Calculated properties

Q: What does PBEsol give for a V_Si^× center (4-fold site) in SrAuSi3 [#107] (+0.75% biaxial strain in the (001) plane of the ordered structure, 25-atom supercell)?
A: The mean radial shift ⟨Δr⟩ of the defect's first neighbours (negative if inward) is 0.084 Å and the max. displacement of host atoms is 0.093 Å.

Measurements on bulk BeO (P63mc) find a band gap of 10.6 eV.
Task: estimate the RPBE+D3 result for a (001)-oriented surface of β-BeO (4.0 Å thick layer).
Answer: theoretical Eg 5.3 eV

Task: estimate the LAK result for a (11-20)-oriented surface of NaBiSeTe [#160] (6.5 Å thick layer).
Answer: theoretical direct gap Eg,dir 0.876 eV

Q: What does LDA give for SnGeSb4Te8 [#10] (remark: doubtful: it includes the strain energy of another functional's geometry)?
A: The formation enthalpy is -0.1 eV per atom.

Q: What does rVV10 give for SnGeSSe [#6]?
A: The mean spacing of neighbouring layers is 5.677 Å.

Task: estimate the PET-MAD-S 1.6 (machine-learned potential) result for the (10-10) surface of Sn2PbS3 [P-3m1] (10.8 Å film).
Answer: specific surface energy 0.3 J/m²

Task: estimate the WC result for a (100)-oriented surface of SrPd2As2 [#129] (9.0 Å thick layer).
Answer: D(E) averaged from about 0.2 eV below to about 0.2 eV above EF 0.544 states/eV per atom

Task: estimate the r²SCAN result for a V_Fe^× center in NbFeSb [#216] (24-atom supercell, elemental reference states).
Answer: formation energy E_f 2.5 eV

Task: estimate the HSE06@PBE result for a (10-10)-oriented surface of wurtzite Si0.5Ge0.5 (16.9 Å layer with hydrogen surface passivation).
Answer: valence band maximum below the vacuum level 4.6 eV

Task: estimate the PET-OMat-S (machine-learned potential) result for PdNiGeSi [#25].
Answer: formation enthalpy -0.3 eV per atom

Q: What does HSE06@PBE give for a P_As^× center in Ga4AlP3As2 [#8] (30-site supercell)?
A: The theoretical maximum gap around the Fermi energy is 1.933 eV and the theoretical gap between the highest occupied and lowest unoccupied levels is 1.933 eV.

Task: estimate the PBE result for K3S2O [#143].
Answer: max. Γ phonon freq. (computed cell) 680.8 cm-1

Q: What does PBEsol give for N substituting for O (site 1 of 3) in Ta2O5 [Pbam] (1 in 20)?
A: The ΔE_sub is 4.9 eV.

Q: What does PBE give for Sc2AlInSi4O14 [#5] (remark: doubtful: it includes the strain energy of another functional's geometry)?
A: The formation energy referenced to the C2 phases of ScInSi2O7 and ScAlSi2O7 is 14.21 meV/atom.

Q: What does PBE give for a (001)-oriented surface of TaW2Si6 [#69] (20.7 Å thick layer)?
A: The average nearest-neighbor distance ⟨dNN⟩ is 2.602 Å, the distance between the top and bottom atomic planes of the slab is 18.56 Å and the shortest interatomic distance is 2.518 Å.

Q: What does PET-MAD-S 1.6 (machine-learned potential) give for a V_C^× center (site 2 of 2) in Ta6C2N [#149] (27-atom supercell, elemental reference states)?
A: The formation energy E_f is 2.5 eV.

Task: estimate the PBE result for a (010)-oriented surface of MnP-type PdSi (6.9 Å thick layer) (remark: doubtful: it includes the strain energy of another functional's geometry).
Answer: specific surface energy 1.5 J/m²

Task: estimate the PBE result for an Al_Si center (site 6 of 7) in Si7Ge6Sn [#8] (1 out of 21).
Answer: lattice parameter a 6.949 Å, b-axis length 4.011 Å, cell parameter along the c axis 23.10 Å, average distance from the dopant site to its 4 nearest neighbors 2.485 Å and change in cell volume per atom 0.371 %

Q: What does PBE give for a (11-20)-oriented surface of ordered MgS0.5Se0.5 [#156] (8.3 Å thick layer)?
A: The valence band maximum below the vacuum level is 6.3 eV.

Task: estimate the r²SCAN result for a (001)-oriented surface of B20 PtAl [#198] (7.4 Å thick layer) (remark: doubtful: it includes the strain energy of another functional's geometry).
Answer: specific surface energy 1.5 J/m²

Q: What does PBE give for a (100)-oriented surface of tetragonal CsO2 [#139] (4.5 Å thick layer)?
A: The specific surface energy is 0.2 J/m².

Q: What does rVV10 give for MnNiCl2Br2 [C2/m]?
A: The Hill-averaged shear modulus GH is 11.90 GPa, the aggregate Young's modulus Y (VRH) is 31.02 GPa and the maximum site-projected spin moment is 4.327 μB.

Q: What does vdW-DF-cx give for Pb substituting for Al in MoAlB [C2/c] (1 in 10) (remark: doubtful: it includes the strain energy of another functional's geometry)?
A: The ΔE_sub is 3.2 eV.

Q: What does HSE06 give for a (010)-oriented surface of PdCdO3 [#9] (21.3 Å thick layer)?
A: The valence band maximum below the vacuum level is 7.0 eV.